Within r2SCAN with HSE06 band edges, Li_{Zn} in tetragonal Zn2SnSiP4 (space group I-4, no. 82) (Wyckoff position 2c at (0, 0.5, 0.25)) is found to have an acceptor ionization energy (-/0) of 0.04 eV and a (-/0) acceptor level below the conduction band of 1.91 eV.